| Crystal | Space group | Method | Result |
|---|---|---|---|
| P2H4Cl2 | Cm | r2SCAN+D4 | formation energy -0.3 eV per atom |
| Ca3SbCl3 | Pm-3m | DFT-HSE06 | calculated band gap 2.7 eV |
| TlCl3 | P63/m | DFT-HSE06 | calculated least direct gap 2.90 eV |
| AlNb2O6 | Cmmm | r2SCAN+D4 | volume 11 Å³ per atom |